Formula, Symmetry, System, Theory, Result
Sn3Ge2SiN8, Pm, "neutral Ge vacancy (site 2 of 2), 28-site supercell", GGA-PBEsol, mean outward shift of the defect site's first shell of neighbours 0.133 Å; largest shift of a host atom 0.355 Å
Bi2Sb4Se3Te6, -, sheet, HSE06, theoretical widest gap near the Fermi level 1.064 eV; theoretical gap between filled and empty levels 1.064 eV